Q: What does PBE0-D3(BJ)//ωB97X-D3(BJ) give for the gas-phase electron-impact dissociative ionization MoBr₂(CO)₃ + e⁻ → Br⁺ + MoBr(CO)₃ + 2e⁻ (remark: not checked against measurements; a ground state's spin is unsure)?
A: The thermochemical reaction threshold ΔE(0 K) is 14.33 eV.

Q: What does r2SCAN+rVV10 give for one triplet O2 molecule in Si₄₆N₃₂C₂₆H₂₈ model of a-SiCN:H at 21 at% H (lowest-energy interstitial site of one cell, centre 2.13 Å from the nearest pristine host atom, shortest contact with the host O···H 2.39 Å) (remark: not checked against measurements; the glass is a bond-switching model; bonds of the glass change; the search can miss sites where the gas takes an electron or reacts; for the intact gas, which may also react with the glass)?
A: The incorporation energy relative to the isolated gas species (negative if bound) is -0.29 eV and the ZPE correction to the solution energy is 0.02 eV.

Task: estimate the rev-vdW-DF2 result for the reaction AlCpCl2* → AlCl2* + (Cp)* on Al-terminated Al3Ta(110) (remark: the saddle has no imaginary mode on a rigid slab).
Answer: breaking Al-C bond distance at the TS 2.29 Å, q_ads(TS), net Bader charge -1.08 e and ΔZPE‡ (forward) -0.04 eV

Task: estimate the PBEsol ΔSCF on r2SCAN+rVV10 geometries result for a Hf atom (in a molecule with no bond to the surface; bonded to O and 11 C) of intact adsorbed Hf(MeCp)2Me(OMe) on am-SiO₂ with a surface OH concentration of 4.1 per nm² (adsorbed at an areal density of 0.69/nm²) (remark: its lab check passed, but had no case like this; one small patch, and a learned potential made the glass; the surface is metastable, as it has a lower form; its calibration, in a metal, may not carry over; less sure for a transition metal in a compound).
Answer: binding energy Eb of the hafnium 4f7/2 level with respect to the vacuum level of the surface without adsorbates (calibrated to one measured line) 21.07 eV

Q: What does HSE06 hybrid DFT give for interstitial C near the interface of SiO2 on the polar faces of 4H-SiC (6.1 Å into the 4H-SiC from interface 2, the C face, (000-1), of 4H-SiC against SiO2, bonded to 1 C + 2 Si at charge +2, bonded to 4 Si at charge -2) (remark: one site in one model; the defect moves or rebonds away from this site)?
A: The total spin magnetisation in charge state -1 is 1 μ_B, the C–Si bond length, the shortest bond of the C atom, in charge state -1 is 1.843 Å, the IAO atomic charge of C for the defect in charge state -1 is -1.05 e and the maximum on-site spin moment from Hirshfeld partitioning, on C, charge state -1 is 0.41 μ_B.

Task: estimate the RPBE//rev-vdW-DF2 result for PF₃* dissociation to PF₂* + F* on the CoSi(100) surface exposing both Co and Si (remark: not checked against measurements).
Answer: surface reaction energy ΔE, each adsorbate in its own cell 0.31 eV

Task: estimate the CCSD(T)//ωB97X-D3(BJ) result for the gas-phase dissociative ionization e⁻ + OsBr3 → OsBr2⁺ + Br + 2 e⁻ (remark: not checked against measurements).
Answer: thermochemical reaction threshold ΔE(0 K) 11.50 eV

Q: What does ωB97M-V//ωB97X-D3(BJ) give for I atom loss from gas-phase CrI₃⁻ to give CrI₂⁻ (remark: not checked against measurements; unsure, as CCSD(T) disagrees)?
A: The dissociation energy at 0 K is 2.51 eV.

Q: What does HSE06 (relaxed in HSE06) give for O_i in amorphous InGaZnO₄ with a low mass density of 5.24 g/cm³ (where the defect of charge 0 is a peroxide species, first O coordinated to Ga at 1.89 Å and Zn at 2.11 Å, second to Ga at 1.93 Å and Zn at 2.18 Å, EF at the bottom of the conduction band, with respect to 1/2 O₂) (remark: a learned potential made the glass; not checked against measurements, and a related check on crystals missed; one site in one model)?
A: The E_form, charge state 0 is 0.73 eV and the E_form, charge state -2 is -1.53 eV.

Task: estimate the HSE06 hybrid DFT result for C15 TaV₂ (after r2SCAN structural relaxation).
Answer: resistivity–mean free path product, constant-λ approximation 10.7 ×10⁻¹⁶ Ω m²

Task: estimate the LC-ωPBE-D3(BJ)/SMD//B3LYP-D4 result for B–O bond scission by F⁻(aq) in the B(OH)₂–OSi(OH)₃ cluster model of borosilicate glass (3 additional explicit water molecules, 1 M etchant, associative mechanism) (remark: this method missed its lab check).
Answer: maximum Gibbs energy rise from the reactants or any minimum to a later transition state at 25 °C 74.7 kJ/mol and log10(k_Eyring/s⁻¹) per bond at 25 °C with 1 mol/L etchant -0.3

Task: estimate the harmonic transition-state theory on rev-vdW-DF2 result for the Ni(CH₂CHCH₂)* ⟶ Ni* + CH₂CHCH₂* dissociation on the mixed Al/Ni-terminated (110) facet of NiAl (remark: this method missed its lab check on barriers).
Answer: 200 °C forward rate constant, log10(k/s⁻¹) -1.2, 300 °C forward rate constant, log10(k/s⁻¹) 1.1, 400 °C forward rate constant, log10(k/s⁻¹) 2.6 and common logarithm of the rate constant of the back reaction in s⁻¹ per site, at 300 °C and unit coverages 9.1

Task: estimate the ωB97M-V//ωB97X-D3(BJ) result for the gas-phase dissociation Sb(NMe2)2⁻ → Sb(NMe2)⁻ + NMe2 (remark: not checked against measurements).
Answer: dissociation energy at 0 K 2.13 eV

Task: estimate the HSE06 + transition-state theory with a kT/h prefactor result for a near-interface Si dangling bond with three O back-bonds at SiO₂/Si(111) (4.8 Å into the amorphous SiO2 from interface 2, total charge 0, reaction: Si• + H2 → Si-H + H) (remark: one path at one site in one model; this method missed its lab check).
Answer: log10 of the forward rate constant (s⁻¹) from the ZPE-corrected barrier at 125 °C 10.0, log10 of the forward rate constant (s⁻¹) from the ZPE-corrected barrier at 400 °C 11.4, common logarithm of the zero-point-corrected back-reaction rate in s⁻¹ at 125 °C 10.6 and common logarithm of the zero-point-corrected back-reaction rate in s⁻¹ at 400 °C 11.8

Task: estimate the optB88-vdW//r2SCAN+rVV10 result for the reaction HfCp(NMe2)3 → C11H22HfN3* + H* (by C-H scission; HfCp(NMe2)3 = (cyclopentadienyl)tris(dimethylamido)hafnium) at a full inhibitor layer of benzenethiol (bound by PhSH → C6H5* + S* + ½ H2; 1.9 per nm²) on bare Ru(0001) slab (1.57 nm² of surface per supercell) (remark: not checked against measurements; the inhibitors move aside, over an unknown barrier).
Answer: ΔE‡ relative to the separated reactants 0.61 eV, ETS − EIS, with the adsorbed state as initial state (IS) 1.68 eV and transition-state energy difference between the inhibited and uninhibited surfaces (inhibited − uninhibited, each at its best site) 2.78 eV

Q: What does rev-vdW-DF2//r2SCAN+rVV10 give for the reaction Hf* + 4 F* + Hhfac(g) → Hf vacancy + HfF3(hfac)(g) + HF(g) at a top Hf atom (originally bonded to already come out onto the surface, 6.3 Å from its site, and has 6 F) on fluorinated (1̄11) surface of monoclinic HfO₂ with 18.3 F atoms per nm² (for a reconstructed variant of the surface, lateral cell area 1.31 nm²) (remark: r2SCAN+rVV10 missed its lab check on which materials etch; the surface has many rebuilt forms, and lower ones may exist; the surface is metastable, as it has a lower form)?
A: The energy change of the overall reaction per etched atom is 2.23 eV.

Q: What does harmonic transition-state theory on optB88-vdW//rev-vdW-DF2 give for Ti(NH₃)Br₄* → TiBr₄* + NH₃* on N/Ti-terminated TiN(100) (remark: the same calculation in rev-vdW-DF2 missed its lab check on barriers; a lower minimum than the products' lies just after the saddle; only an estimate, as no saddle converged)?
A: The common logarithm of the rate constant of the back reaction in s⁻¹ per site, at 300 °C and unit coverages is 8.1.

Q: What does r2SCAN meta-GGA give for P at the Rh(111)/β-Si₃N₄(0001) coincidence interface (one solute per 1.56 nm² of interface, lattice-matched at 25:3 surface cells with a 30° twist, mismatch strain of 2% and 2% taken up by Si₃N₄) (remark: this method missed its lab check; an idealized interface, with no sites tried inside the Si3N4; the host has moments that may be an artifact; may not be fully relaxed; includes a transfer of charge that parted faces wouldn't have)?
A: The free-surface minus interface segregation energy per solute atom (Rice-Wang, negative = embrittling), with the solute on the Si₃N₄ fracture surface is 2.01 eV and the solute effect on work of separation, ΔW_sep per unit area, solute on the Si₃N₄ cleavage surface is 0.21 J/m^2.

Task: estimate the PBEsol + Landauer transport result for Al at the Σ3 (112)[1-10] symmetric tilt grain boundary in fcc Rh (substituting for Rh, 2.83 solute atoms per nm²) (remark: the same calculation in r2SCAN missed its lab check on pure metals' clean boundaries; may not be converged).
Answer: solute-induced increase in specific grain boundary resistance 0.115 fΩ m², area-normalized resistance 0.501 fΩ m², R̄ 53.5 % and G/A (Landauer) 1.069 ×10¹⁵ S/m²

Q: What does PBEsol ΔSCF on r2SCAN geometries give for interstitial H next to interstitial H in MgO (space group Fm-3m) (charge 0, atom: Mg with 2 H at 1.84 to 1.98 Å and 5 O at 2.00 to 2.19 Å, 1.8 Å from the defect) (remark: such values missed their lab check, which had only other elements; the frozen core may make Mg's shifts 10 to 20% too large)?
A: The Mg 2p BE shift vs. pristine crystal is 0.32 eV.

Q: What does transition-state theory with Eckart tunneling on ωB97M-V//ωB97X-D3(BJ) give for RhCl(CO) + CH₃OH → RhH(CH₃O)Cl(CO) (gas phase, oxidative addition) (remark: this method missed its lab check on rates; needs a change of spin, so may be far slower; may be far slower at low pressure)?
A: The log10 of the HPL rate coefficient (cm³ molecule⁻¹ s⁻¹) on the singlet PES at 100 °C is -21.4, the log10 of the HPL rate coefficient (cm³ molecule⁻¹ s⁻¹) on the singlet PES at 200 °C is -19.9, the log10 of the HPL rate coefficient (cm³ molecule⁻¹ s⁻¹) on the singlet PES at 300 °C is -18.9 and the log10 of the HPL rate coefficient (cm³ molecule⁻¹ s⁻¹) on the singlet PES at 400 °C is -18.1.

Q: What does LAK on r2SCAN geometries give for an O atom (bonded to 2 In, 1 Ga and 1 Zn at 1.86 to 2.41 Å) in a-InGaZnO (In:Ga:Zn = 5:1:3) (undefected host, quenched structure no. 4) (remark: such values missed their lab check; a learned potential made the glass)?
A: The C_Q (e²qQ/h) of ¹⁷O is -3.52 MHz.

Task: estimate the RPBE ΔSCF on r2SCAN+rVV10 geometries result for an Al atom (in AlCl2; bonded to 2 Cl, and to 2 Ru of the surface) of reacted AlCl3 (split into AlCl2 (on Ru) and Cl (on Al and Ru)) on bare (110) face of RuAl (adsorbed at an areal density of 1.00/nm²) (remark: its lab check passed, but had no case like this; its calibration, in a metal, may not carry over; other products may be lower).
Answer: EB(Al 2p3/2) (EF = 0, calibrated to one experimental line) 73.32 eV

Q: What does ωB97M-V//r2SCAN+rVV10 give for the reaction H* + H* → H2(g) (recombinative desorption) at the two atoms of one dimer (Si-H and Si-H) on H-covered Si0.5Ge0.5(001)-2×1, strained to the lattice of Si (−2.0%) (2.36 nm² cell) (remark: not checked against measurements; one random arrangement of the alloy)?
A: The energy change of reaction, final state = separated products is 2.33 eV, the ΔE(ads. products), pre-desorption reaction energy is 2.25 eV and the desorption energy of the gaseous product is 0.09 eV.

Task: estimate the ωB97M(2) with measured sublimation enthalpies and rev-vdW-DF2's formation energy of the solid result for the reaction Ni(PF3)4(g) + 2 SiH3Cl(g) → NiSi(s) + 4 PF3(g) + SiCl2(g) + 3 H2(g) (remark: the same calculation in ωB97M-V missed its lab check).
Answer: enthalpy of reaction at 298 K 3.99 eV

Task: estimate the HSE06 + transition-state theory with a kT/h prefactor result for oxygen vacancy near the a-HfO₂/a-In₃GaZn₂O₈ interface (6.4 Å into the amorphous In3GaZn2O8 from interface 1, total charge +1, reaction: H in the O vacancy → the vacancy + H on a nearby anion) (remark: one path at one site in one model; not checked against measurements).
Answer: log10 of the forward rate constant (s⁻¹) from the ZPE-corrected barrier at 125 °C -2.4, log10 of the forward rate constant (s⁻¹) from the ZPE-corrected barrier at 400 °C 4.1, common logarithm of the zero-point-corrected back-reaction rate in s⁻¹ at 125 °C 6.3 and common logarithm of the zero-point-corrected back-reaction rate in s⁻¹ at 400 °C 9.2

Q: What does B2GP-PLYP-D3(BJ)//ωB97X-D3(BJ) give for electron-impact cracking of ClNO gas to NCl⁺ + O + 2e⁻ (remark: not checked against measurements)?
A: The thermochemical reaction threshold ΔE(0 K) is 16.04 eV.

Q: What does PBEsol molecular dynamics give for one impact of a neutral 14 eV Ar atom on graphite (0001) substrate (60° off-normal incidence, aimed along a line 1.79 Å from one top-layer C atom and 1.37 Å from another, substrate temperature 0 K) (remark: not checked against measurements; one trajectory, not a mean)?
A: The no. of slab bonds still broken at the end is 0.00.

Q: What does RPBE//rev-vdW-DF2 give for P2* → 2 P* on Al/Sc-terminated Al₃Sc(111)?
A: The activation energy from the adsorbed reactant is 0.46 eV.

Q: What does r2SCAN meta-GGA give for GaN, layered hexagonal, buckling suppressed by constraint, Sc dopant on 25% of cation sites (epitaxially strained to the (0001) plane of the wurtzite phase at -2% biaxial strain, single Ga₃₆Sc₁₂N₄₈ SQS) (remark: not checked against measurements)?
A: The unit-cell dimension a is 3.208 Å and the c-axis lattice constant is 5.236 Å.

Task: estimate the HSE06 hybrid DFT result for a Ge_Si-Hᵢ pair in Si (charge 0, spin 1/2, about C3v symmetry, nucleus: Si with 4 Si at 2.35 to 2.36 Å, 5.75 Å from the atom with the most spin, mean of 3 alike) (remark: this charge is never the stable one; probably depends on the cell's size).
Answer: atomic spin population (Voronoi partitioning) 0.003 electrons and s-orbital spin population in the atom's PAW sphere 0.001 electrons

Q: What does DFT (PBEsol) give for perovskite SrHfO₃ with 1 substitutional Mg_Hf and 1 V_O in 8 formula units (lowest-energy configuration found, zero stress, space group P1, pseudocubic axes with a ≤ b ≤ c) (remark: the same calculation in PBEsol on the r2SCAN+rVV10 structure missed its lab check)?
A: The ε∞ along a is 4.28, the bb component of the electronic dielectric tensor is 4.31 and the high-frequency relative permittivity parallel to the c axis is 4.30.